{"formula": "(0001)-oriented β-Si₃N₄ covered by NH₂ and NH species at respective areal densities of 6.0 and 6.0 per nm²", "case": "etch step (*N)SnF3 + HF(g) + H2O(g) → *NH + H2O(g) + SnF4(g) (HF breaking the last Sn-N back bond, with H2O as the proton's relay; once the site has reacted with 2 HF; Sn in place of the reacting Si atom; the site also has a dative bond to *NH; the site also has a dative bond to *NH2), supercell cross-section 1.50 nm²", "xc": "r2SCAN+rVV10", "remark": "not checked against measurements", "coadsorption energy E_coads of both reactant molecules (negative = bound) [eV]": -1.31, "ΔE (separated reactants → separated products) [eV]": 1.44, "reaction energy from separated reactants to separated products at the most favorable site found [eV]": 1.31, "ΔE (separated reactants → adsorbed products) [eV]": -1.78, "E_des (both gaseous products together) [eV]": 3.21}
{"formula": "Si(100)-(2×1), with one H on each dimer atom", "case": "etch step (*Si)2(*SiH)SiH + HF(g) + NH3(g) → (*Si)2(*SiH)SiF + H2(g) + NH3(g) (HF replacing H, with NH3 as the proton's relay), 1.18 nm² cell", "xc": "rev-vdW-DF2//r2SCAN+rVV10", "remark": "not checked against measurements", "coadsorption energy of the two molecules before reaction (negative = bound) [eV]": -0.86, "ΔE_rxn (separated reactants → separated products) [eV]": -0.98, "ΔE_rxn (separated reactants → adsorbed products, before desorption) [eV]": -1.33, "combined desorption energy of the two gas-phase products [eV]": 0.35}
{"formula": "α-cristobalite SiO₂(101) with 4.9 Q3 silanols per nm²", "case": "etch step (*NH)3SiF + HF(g) + H2O(g) → (*NH)2SiF2 + *NH2 + H2O(g) (HF breaking the Si-N back bond, with H2O as the proton's relay; NH in place of three of the site's O neighbours), 1.63 nm^2 surface supercell", "xc": "ωB97M-V//r2SCAN+rVV10 with a CCSD(T) cluster correction", "remark": "not checked against measurements", "coadsorption energy of the two molecules before reaction (negative = bound) [eV]": -1.14, "ΔE_rxn (separated reactants → adsorbed products, before desorption) [eV]": -1.00}
{"formula": "Ge(111) with a monolayer of H (one on each outermost Ge atom)", "case": "etch step (*Ge)3GeH + HF(g) + HF(g) → (*Ge)3GeF + HF(g) + H2(g) (HF replacing H, with a second HF as the proton's relay), supercell cross-section 1.25 nm²", "xc": "r2SCAN+rVV10", "remark": "not checked against measurements", "coadsorption energy E_coads of both reactant molecules (negative = bound) [eV]": -0.56, "ΔE (separated reactants → separated products) [eV]": -0.40, "ΔE (separated reactants → adsorbed products) [eV]": -0.89, "E_des (both gaseous products together) [eV]": 0.49}
{"formula": "dimer-reconstructed (100) face of Si₀.₅Ge₀.₅ with OH bound to each dimer's silicon atom and H to its germanium partner, alternating sides along the row", "case": "etch step (*Ge)(*GeH)(*Si)Si(OH) + HF(g) + H2O(g) → (*Ge)(*GeH)(*Si)SiF + H2O(g) + H2O(g) (HF replacing OH, with H2O as the proton's relay), central Si, starting bonds to O/Si/Ge/Ge = 1.66/2.36/2.40/2.47 Å, dissociation of the 1.66 Å bond, 1.22 nm² per cell", "xc": "HSE06-D3(BJ)//r2SCAN+rVV10 with a CCSD(T) cluster correction", "remark": "not checked against measurements; one random arrangement of the alloy", "coadsorption energy E_coads of both reactant molecules (negative = bound) [eV]": -1.12, "ΔE (separated reactants → separated products) [eV]": -0.38, "ΔE (separated reactants → adsorbed products) [eV]": -1.10, "E_des (both gaseous products together) [eV]": 0.72}